[LC-ωPBE-D3(BJ)/SMD//B3LYP-D4 with no outer waters] aqueous conversion of [Si(C9H6NO)(OH)4]⁻ (trigonal bipyramidal, singlet, ligand bound by 1 phenolic O) to [SiO(C9H6NO)(OH)2]⁻ (tetrahedral, singlet, ligand bound by 1 phenolic O), balanced by liquid water; ligand, in any protonation state: 8-hydroxyquinolinate (remark: not checked against measurements): standard Gibbs free energy change at 25 °C = -4.9 kJ/mol
[HSE06 on r2SCAN geometries] amorphous In-Ga-Zn oxide (In:Ga:Zn = 2:1:3), O atom (of those within 4 Å) whose 1s level changes most at interstitial H (charge -1) (remark: such values missed their lab check; a learned potential made the glass; some sites aren't minima in HSE06; some sites include a lasting rearrangement of the glass; most sites probably have a lower form): ¹⁷O NMR quadrupolar coupling magnitude abs(C_Q), averaged over 28 sites = 3.86 MHz, minimum absolute nuclear quadrupole coupling constant C_Q of oxygen-17 among 28 sites = 1.00 MHz, max abs(C_Q) of ¹⁷O over 28 sites = 6.08 MHz, variability (1 SD) in the magnitude of the ¹⁷O QCC (C_Q) across 28 sites = 1.28 MHz, ¹⁷O C_Q magnitude (mean of the 3 sites with 1 Ga and 3 Zn neighbors) = 3.02 MHz, ¹⁷O C_Q magnitude (mean of the 3 sites with 2 In and 1 Ga neighbors) = 4.98 MHz
[r2SCAN on r2SCAN+rVV10 geometries] clean Mo(110) surface, N atom (bonded to 2 C and Si, and to Mo of the surface) of intact adsorbed SiH2(NMe2)2, coverage = 0.89/nm2: ground-state q_Bader(N) = -1.46 e, final-state Bader charge of N, including the core-hole charge = -1.31 e, adsorbate's uptake of Bader electrons in response to core ionisation (overstates the charge transfer) = 0.58
[r2SCAN+rVV10 on rescaled r2SCAN geometries] MoN (molybdenum mononitride) (#62), one P atom captured by the Mo monovacancy, nearest neighbors of P: 3 N (remark: not checked against measurements; the small cell strains the interstitial, raising its energy): ZPE-uncorrected E_bind(P_i–vacancy) with attraction taken as positive = 2.12 eV, P–vacancy binding energy (relative to interstitial P, positive for attraction, with r2SCAN ZPE correction) = 2.14 eV
[r2SCAN] B substituting for Si at the Σ9 (221)[1-10] symmetric tilt grain boundary in diamond-cubic Si, q = 0, boundary area per solute 1.33 nm² (remark: not checked against measurements; its zero is rough, as the thin grains aren't like the bulk; a carrier is delocalized, so it depends on the cell's size): solute binding energy at the most stable site relative to a substitutional site in bulk Si, negative if bound = -0.19 eV
[PW6B95-D3(BJ)//ωB97X-D3(BJ)] Al(CH3)2Cl + NH2 → Al(CH2)(CH3)Cl + NH3 (abstraction, gas phase) (remark: the same calculation in ωB97M-V missed its lab check on activation energies; the saddle lies below the separated products): ΔH‡ (298 K, doublet path, vs. separated reactants) = -39.1 kJ/mol
[r2SCAN-D4/SMD//B3LYP-D4] cleavage by aqueous HCl of the Ti–N bond in a TiF3-NH2 cluster modeling the oxidized surface of titanium nitride, 3 additional explicit water molecules, 1 M preassociated etchant, incoming ligand binds to the metal first (remark: this method missed its lab check; the metal has fewer neighbors than in many solids, so may react far more easily than its film; the metal may hold too few waters; ωB97M-V's barriers on metals are below measured ones): maximum Gibbs energy rise from the reactants or any minimum to a later transition state at 25 °C = 59.1 kJ/mol, log10(k_Eyring/s⁻¹) per bond at 25 °C with 1 mol/L pre-associated etchant = 2.4
[LAK ΔSCF on r2SCAN geometries] amorphous In-Ga-Zn oxide (In:Ga:Zn = 10:1:1), In atom (neighbours O at 2.07, 2.09, 2.13, 2.16 and 2.17 Å; nearest metal Zn at 3.21 Å; 2.67 Å from the defect) at interstitial H (charge +1; as a hydroxyl; nearest metals In at 2.7 Å, In at 2.7 Å, In at 2.9 Å, Zn at 3.1 Å and In at 3.1 Å) (remark: not checked against measurements; a learned potential made the glass; without the cell's charged background, about 0.2 eV higher per unit of positive charge): indium 3d core-level binding energy minus its mean value in the film without defects = 0.08 eV
[r2SCAN+rVV10//rev-vdW-DF2] dissociation of adsorbed CHOH into adsorbed HCO and H on Mo/Si-terminated tetragonal MoSi2(110) (remark: the same calculation in rev-vdW-DF2 missed its lab check): reaction barrier measured from the adsorbed reactant = 0.48 eV
[r2SCAN+rVV10] non-crystalline TiO2, reaction Ti-O + H2S → Ti-SH + H-O of one molecule with one Ti-O bond, pre-reactive complex, one site selected for low ETS: d(Ti–O) = 1.88 Å, CN(attacked Ti) = 6 O, CN(leaving O) = 3 Ti, angles to the bond 94° and 131° (remark: a learned potential made the glass; other bonds change too): d(Ti–O) between the attacked and leaving atoms = 1.92 Å, Ti(attacked)–S(molecule) distance = 2.60 Å, separation of the migrating hydrogen from the molecule-derived sulfur = 1.35 Å, r(leaving O···transferred H) = 2.47 Å
[transition-state theory on HSE06-D3(BJ)//r2SCAN+rVV10] α-cristobalite SiO2(101) at a hydroxyl coverage of 4.9 nm⁻² (one OH per silanol Si), reaction O-B(OEt)2* + H2O → O-B(OH)(OEt)* + EtOH (co-reactant's ligand exchange; following O-H* + B(OEt)3 → O-B(OEt)2* + EtOH; the grafted B is bonded to one O of the surface), computational cell spanning 1.63 nm^2 (remark: r2SCAN+rVV10 missed its lab check on barriers; the products lie above the transition state): log10 of the barrier-crossing rate in s⁻¹ per vacant site from the gas phase at 100 °C and 1 Torr = 0.2, log10 of the barrier-crossing rate in s⁻¹ per vacant site from the gas phase at 200 °C and 1 Torr = 0.3, log10 of the barrier-crossing rate in s⁻¹ per vacant site from the gas phase at 300 °C and 1 Torr = 0.3, log10 of the barrier-crossing rate in s⁻¹ per vacant site from the gas phase at 400 °C and 1 Torr = 0.4, log10 surface reaction rate constant (s⁻¹, from the adsorbed state, 100 °C) = 2.7, log10 surface reaction rate constant (s⁻¹, from the adsorbed state, 200 °C) = 4.6
[LAK on r2SCAN geometries] a-In–Ga–Zn–O with cation ratio In:Ga:Zn = 5:1:6, O atom (bonded to 3 In and 1 Zn; 3.56 Å from the defect) at an O vacancy (charge +2; the missing O was bonded to 4 Zn; nearest metals Zn at 2.5 Å, Zn at 2.6 Å, Zn at 2.6 Å, Zn at 2.9 Å and Zn at 3.0 Å) (remark: such values missed their lab check; a learned potential made the glass): ¹⁷O quadrupolar coupling constant C_Q = -1.52 MHz